Simulation summary

[r²SCAN+rVV10] Sr5As2OS (P4/mmm), (110) surface, ending in half a plane of Sr over Sr3As2OS: surface energy γ = 0.57 J/m²
[r2SCAN] orthorhombic Ca2Si(100) (Pnma, No. 62), top layer Ca, then Ca, from the bulk band edges: valence band maximum below the vacuum level = 2.40 eV
[r2SCAN] FrSc(SeO4)2 (P-3), self-trapped electron: stabilisation energy of the self-trapped state = 1.53 eV, depth of the level below the bottom of the conduction band = 3.71 eV, strain energy of the distorted lattice = 2.18 eV, activation energy for hopping = 0.92 eV
[r²SCAN+U] VB2O4(110) (C2/c, No. 15), top layer O, then B: surface energy γ = 0.82 J/m²
[r2SCAN] α-quartz SiO2 (P3221), N on O's site next to N on O's site (remark: the host may rearrange around N_O–N_O(+2)): (2+/+) defect level above the top of the valence band = 0.01 eV
[DD-RSH-CAM] Cu2SiS3 (Cmc21, No. 36), sulfur monovacancy, Wyckoff position 8b at (0.16, 0.18, 0.38) (remark: further charges may be stable): ZPL energy for hole capture by the -1 charge state = 2.23 eV, Franck-Condon shift d_FC for capture of a hole by a center of charge -1 = 0.67 eV, mean phonon energy ħω for hole capture at q = -1 = 28 meV, classical barrier for nonradiative hole capture in charge state -1 = 0.90 eV, luminescence band maximum for radiative capture of a hole by the defect with charge -1 = 1.56 eV, PL band width W(300 K) for hole capture by the -1 state = 0.46 eV
[r2SCAN] B2 CoAl (Pm-3m), Al and Co on each other's sites, charge: 0: formation energy of a pair of neighbouring anti-site defects = 2.98 eV
[r²SCAN+rVV10] C12H24MgO2 (P-1), (001) surface, ending in H2C over 3 H, from the bulk band edges: electron affinity (EA) = 0.16 eV